DFT results

Calculations on tetragonal RbMg4PAs2 (P4/mmm) with optPBE-vdW (remark: doubtful) yield an average electron effective mass of 0.39 m_0.